First-principles data

PET-MAD-S 1.6+D3(BJ) (machine-learned potential) gives B11SiAs2 [C2/m] (pair in the close arrangement) (remark: doubtful: the cell, or its vacuum, may be too small for this result) an E(pair) − E(isolated defects) of 1.926 eV.
DFT (PBE) gives Ga4PSb3 [Cm] (remark: doubtful: it includes the strain energy of another functional's geometry) a formation energy per atom of -0.2 eV/atom.
r2SCAN meta-GGA gives the point defect O_N (site 3 of 6) in HfZr4TiN6 [Cm] (substitution level 1/18) a unit-cell parameter a of 12.15 Å, a cell parameter along the b axis of 3.141 Å, a c-axis lattice parameter of 7.689 Å, an average distance from the impurity site to the 6 nearest atoms of 2.322 Å and a ΔV_atom/V_atom of 0.079 %.
DFT (PBEsol) gives the (100) face of D0a NbNi3 (t_film = 8.4 Å) a specific surface energy of 2.5 J/m2.